Calculated properties

the gas-phase ligand exchange ScBr3 + Al(N(CH3)2)3 → Sc(N(CH3)2)Br2 + Al(N(CH3)2)2Br by PW6B95-D3(BJ)//ωB97X-D3(BJ) (remark: not checked against measurements) → molar reaction enthalpy Δ_rH at T = 298 K -3.1 kJ/mol
reaction Si3H8* → SiH3SiH2* + SiH3* on Ru/Si-terminated CsCl-type RuSi(110) precovered with 3.1 PF3 per nm², surface cell area 0.97 nm² by RPBE//rev-vdW-DF2 (remark: not checked against measurements; an adsorbate has partly split; it may split as it lands) → reaction energy for separately adsorbed reactants and products -1.06 eV
Cu(111) (clean surface), Sb atom (bonded to 3 Cu of the surface) of reacted SbI3 (split into Sb (on Cu) and 3 × I (on Cu)), surface concentration Γ = 1.14 nm⁻² by RPBE ΔSCF on r²SCAN+rVV10 geometries (remark: its lab check passed, but had no case like this; its calibration, in a metal, may not carry over; other products may be lower) → Sb 3d5/2 core-level binding energy (CLBE, Fermi-level reference, aligned to one measured peak) 527.10 eV
reaction Ti(N(CH3)2)3Cp(g) + 2 H2(g) + 2 SiH4(g) → TiSi2(s) + 3 HCN(g) + 8 CH4(g) by ωB97M-V with measured sublimation enthalpies and rev-vdW-DF2's formation energy of the solid (remark: this method missed its lab check) → ΔH_r at 298 K -3.14 eV
the reaction NiCl2(g) + HCOOH(g) → Ni(s) + CO2(g) + 2 HCl(g) by CCSD(T) with measured sublimation enthalpies → ΔH_r at 298 K -1.32 eV
O-covered RuAl(110) at a coverage of 12.0 O atoms/nm², starting from the clean surface, 1.00 nm² surface cell by r²SCAN+rVV10 (remark: a rebuilt layer, which a real surface needn't reach; r2SCAN+rVV10's magnetism here may be an artefact) → average Bader charge before modification on lifted surface Al bonded to 4 added O 2.16 e, mean net Bader charge after modification, lifted surface Al atoms bonded to 4 added O atoms 2.57 e
β-Si3N4(0001) with surface densities of 6.0 nm⁻² for NH2 and 6.0 nm⁻² for NH, band of the scissor of NH2 bonded to Si (2 modes per cell) at the reacting site after the step N-H* + Ru(EtCp)(dmpd) → N-Ru(EtCp)* + Hdmpd (dmpd = 2,4-dimethylpentadienyl), cell area 1.5 nm² by rev-vdW-DF2 (remark: such values missed their lab check in r2SCAN+rVV10; the product may have lower forms) → intensity-weighted average harmonic wavenumber 1457 cm^-1
Ge (germanium), Sn on a lattice site next to C on a lattice site, at the measured lattice, charge 0, C3v symmetry, local vibrational mode: the 2nd highest of 2 by r2SCAN meta-GGA → ν_harm 518 cm^-1, harmonic mode frequency ω (64-site supercell, Brillouin zone sampled at one point) 496 cm^-1, harmonic frequency with ¹³C substituted for ¹²C at the defect C atom 499 cm^-1
bare Si0.5Ge0.5(100) with buckled dimers (p(2×2)), etch step NF3(g) → F (on 1 Si) + NF2 (on 1 Ge) (NF3 breaking its N-F bond), 1.22 nm² surface cell by RPBE//r²SCAN+rVV10 (remark: not checked against measurements; one random arrangement of the alloy) → adsorption energy ΔE_ads of the unreacted species (more negative = more strongly bound) 0.30 eV, energy of the product state with respect to the non-interacting reactants -3.26 eV
Ni incorporated on the Si sublattice where Si-terminated CoSi2(111) meets β-Si3N4(0001) in a coincidence lattice, solute on the most open Si site, one per 0.49 nm², 4:1 cell match, 0° rotation, Si3N4 strain -1.2% and -1.2% by r2SCAN meta-GGA (remark: not checked against measurements; an idealized interface, with no sites tried inside the Si3N4; depends on the coverage, as the cell is narrow) → E_seg relative to a substitutional site in bulk CoSi2 (negative if bound) -0.29 eV
surface reaction C2H5* + O* ⟶ CH3CH* + OH* on the Ir(100) slab by RPBE//rev-vdW-DF2 (remark: not checked against measurements) → reaction energy for separately adsorbed reactants and products -0.44 eV
Ga(C2H5)2Cl + HCl → Ga(C2H5)Cl2 + C2H6 (gas-phase protonolysis) by transition-state theory with Eckart tunneling on PBE0-D3(BJ)//ωB97X-D3(BJ) (remark: the same calculation in ωB97M-V missed its lab check on rates) → log₁₀ of the second-order rate constant (cm³ molecule⁻¹ s⁻¹) in the infinite-pressure limit at 100 °C -16.2, log₁₀ of the second-order rate constant (cm³ molecule⁻¹ s⁻¹) in the infinite-pressure limit at 200 °C -15.6, log₁₀ of the second-order rate constant (cm³ molecule⁻¹ s⁻¹) in the infinite-pressure limit at 300 °C -15.2, log₁₀ of the second-order rate constant (cm³ molecule⁻¹ s⁻¹) in the infinite-pressure limit at 400 °C -14.8
amorphous Ga-Zn-O with Ga:Zn = 1:1, O atom (bonded to 2 Ga and 1 Zn; 3.67 Å from the defect) at interstitial H (charge -1; as a hydroxyl; nearest metals Zn at 2.3 Å, Zn at 2.5 Å, Zn at 2.6 Å, Zn at 2.6 Å and Ga at 2.8 Å) by HSE06 on r²SCAN geometries (remark: such values missed their lab check; a learned potential made the glass; metals trap two of the electrons) → nuclear quadrupole coupling constant C_Q of ¹⁷O 5.63 MHz
wurtzite AlN (P63mc), Zn on Al's site next to Zn on Al's site, charge 0, spin 1, about Cs symmetry, nucleus: Zn with 4 N at 1.94 to 2.30 Å, part of the defect, 1.98 Å from the atom with the most spin by HSE06 hybrid DFT (remark: sensitive to the k-mesh) → C_Q(⁶⁷Zn) 59.2 MHz, EFG asymmetry parameter η 0.22, Voronoi spin population of the atom 0.048 electrons, integrated s spin density inside the atomic PAW sphere -0.013 electrons, N_p↑ − N_p↓ in the atom's PAW sphere 0.011 electrons, d contribution to the site's PAW-sphere spin magnetisation 0.049 electrons
anatase TiO2 (I41/amd) containing 1.8×10²¹ cm⁻³ substitutional Si on Ti sites (6.25% site fraction), periodically repeated neutral dopants, lattice constants fixed at the undoped r2SCAN values, no SOC by r2SCAN meta-GGA (remark: not checked against measurements) → Ω_cell × rms electron–dopant matrix element M_kk′ for k and k′ 0.66 Å⁻¹ apart at 0.12 eV from the band edge 26 eV Å³
MgZnO2 (Pmc21) with Nb on 12.5% of the Zn sites (2.6×10²¹ cm⁻³), ordered alloy, periodic array of neutral dopants, at the undoped r2SCAN lattice, site symmetry m, no spin-orbit coupling by TASK on r²SCAN geometries (remark: not checked against measurements; the host is distorted throughout the cell; another form is close in energy, and other methods may prefer it) → M_tot per dopant 1 μB, Nb magnetic moment 0.84 μB, moment carried by the atoms neighbouring niobium -0.02 μB